Within GGA-PBEsol, Hf5Sn3B4N4 in Cm is found to have a calculated density of 9.923 g/cm3, a mean nearest-neighbour distance of 2.147 Å, a unit-cell parameter a of 6.053 Å, a lattice parameter b of 6.053 Å, a cell length c of 12.68 Å and a conventional unit cell angle β of 103.7 deg.
the TlNbOF4 (100) surface in C2 (13.9 Å thick film) was studied in r²SCAN, where its ionization potential equals 8.22 eV.
Rb2Ag2ZrSe2Te2 in C2 was studied in r2SCAN-L, where its calculated width of the largest electronic gap close to EF equals 1.916 eV and its calculated HOMO-LUMO gap equals 1.916 eV.
Within PET-OMat-S (machine-learned potential), Cd5ZnS4TeSe in Pm is found to have a polycrystalline transverse sound velocity of 1.897 km/s and a θD from the mean sound velocity of 210.8 K.
Within N12, tantalum substituting for hafnium in HfTi3Al2 in P-3m1 (1/6 substitution) (remark: doubtful: it includes the strain energy of another functional's geometry) is found to have a substitution energy E_sub of 0.27 eV.
Within DFT-LDA, La2Rh3Au in R-3m is found to have an electronic density of states near the Fermi level (within about 0.4 eV) of 0.698 states/eV per atom.
Within HSE06+D3(BJ), bismuth substituting for zirconium in ZrTiSe4 in P2/m (1/4 substitution) is found to have a substitution energy E_sub of 4.49 eV.
K2InGaS4 in Pc was studied in r²SCAN, where its mean interatomic distance between indium and its 4 nearest neighbouring atoms equals 2.478 Å and its mean interatomic distance between gallium and its 4 nearest neighbouring atoms equals 2.292 Å.